Calculated properties

PBE+D3(BJ) gives neutral Al on the In site (AlIn) (site 1 of 2) in ordered In0.5Al0.5As (Ima2, no. 46) (32-atom cell, from the pure elements) (remark: doubtful: it includes the strain energy of another functional's geometry) a formation energy of -0.36 eV.
LDA predicts that a neutral Se-site vacancy (VSe) (site 3 of 3) in ordered W0.5Mo0.5Se1.5Te0.5 (P3m1, no. 156) (24-atom cell, from the pure elements) (remark: doubtful: it includes the strain energy of another functional's geometry) has a formation energy of 3.57 eV.
WC predicts that a neutral Cd-site vacancy (VCd) in AuCd (R-3m, no. 166) (32-atom cell, Au-rich) (remark: doubtful: it includes the strain energy of another functional's geometry) has a formation energy of 0.93 eV.
LDA gives a neutral Si-site vacancy (VSi) (next to 3 Mo, 5 Si and 2 W) in W2MoSi6 (Fmmm, no. 69) (27-atom cell, from the pure elements) (remark: doubtful: it includes the strain energy of another functional's geometry) a formation energy of 3.23 eV.
PBEsol predicts that a neutral In-site vacancy (VIn) (4-fold site) in In2Al4N5P (P3m1, no. 156) (36-atom cell, from the pure elements) has a formation energy of 5.11 eV.
PBEsol+D3(BJ) gives neutral Se on the S site (SeS) (site 2 of 4) in Be2Zn3S4Se (R3m, no. 160) (40-atom cell, from the pure elements) (remark: doubtful: it includes the strain energy of another functional's geometry) a formation energy of 0.68 eV.
r²SCAN predicts that neutral Fe on the Pt site (FePt) in Fe6PtNi (Fm-3m, no. 225) (32-atom cell, from the pure elements) (remark: doubtful: it includes the strain energy of another functional's geometry) has a formation energy of 0.91 eV.
r²SCAN gives a neutral Si-site vacancy (VSi) (next to 4 Ge) in ordered Si0.5Sn0.25Ge0.25 (Pmm2, no. 25) (24-atom cell, from the pure elements) a formation energy of 2.75 eV.
PBE predicts that a neutral Ca-site vacancy (VCa) (6-fold site) in Ca3BN3 (P4/mmm, no. 123) (28-atom cell, from the pure elements) has a formation energy of 4.90 eV.
PET-OMat-S (machine-learned potential) predicts that a neutral Ca-site vacancy (VCa) in CaZrPt6 (P4/mmm, no. 123) (32-atom cell, from the pure elements) has a formation energy of 3.48 eV.
r²SCAN+D4 predicts that neutral Te on the Se site (TeSe) (site 1 of 2) in CsRbTeSe4 (Cm, no. 8) (28-atom cell, from the pure elements) (remark: doubtful: it includes the strain energy of another functional's geometry) has a formation energy of 0.21 eV.
r²SCAN predicts that a neutral Ar interstitial in CrB-type YbSi (Cmcm) (32-atom cell, Yb-rich) (remark: doubtful) has a formation energy of 4.52 eV.
PET-OMat-S (machine-learned potential) gives a neutral N-site vacancy (VN) (site 4 of 6) in Y3Sc5N8 (Pmm2, no. 25) (32-atom cell, from the pure elements) a formation energy of 3.34 eV.
PBEsol predicts that a neutral Cd-site vacancy (VCd) (site 1 of 3) in ordered Cd0.75Zn0.25S (P3m1, no. 156) (32-atom cell, from the pure elements) has a formation energy of 3.85 eV.
PET-OMAD-S (machine-learned potential) gives a neutral Si vacancy (next to 3 Mo, 2 Si and 4 Ti) in TiMoSi2 (Pmn21) (32-atom cell, from the pure elements) a formation energy of 2.15 eV.
LDA gives neutral H at an interstitial site (H_i) in ordered Hf0.5Zr0.5SeTe (P3m1, no. 156) (24-atom cell, from the pure elements) (remark: doubtful: it includes the strain energy of another functional's geometry) a formation energy of 0.46 eV.